At the DFT (PBEsol) level, CaIn2O6Sn (space group R3) (biaxially strained by +1.5% in the (10-10) plane, cell otherwise fixed) shows a strain energy E_s of 5.719 meV atom⁻¹ and a half-trace of the in-plane stress tensor (compression negative) of 4.549 GPa.

At the DFT-LDA level, RbBrF2 (space group P63/mmc) (+2% biaxial strain in the (0001) plane) shows an average volume per atom of 24.7 Å³/atom.

At the r2SCAN meta-GGA level, GaInN3Sc (space group Imm2) shows an electron effective mass m* of 0.17 m_0.

According to BLYP, ordered Hf1.5Zr0.5SnC (space group P3m1) has an average DOS within approximately ±0.2 eV of the Fermi level of 0.404 states/eV per atom.